monoclinic RePCl (P2_1/c) by r2SCAN → calculated bandgap 0.89 eV
monoclinic RbSeO2F (Cm) by GW (G₀W₀@r2SCAN) → calculated bandgap 5.61 eV